First-principles data

a-HfO$_{2}$ with an OH site density of 6.7 sites/nm², reaction O-H* + HfCl4 → O-HfCl3* + HCl at a full inhibitor layer of FC6H4NH2 (bound by FC6H4NH2 + OH* → C6H5NF* + H2O; 3.3 per nm²), 1.19 nm² of surface per supercell by optB88-vdW//r²SCAN+rVV10 (remark: not checked against measurements; one patch of a glass that a learned potential made) -> reaction energy (from the separated reactants to the separated products) -0.35 eV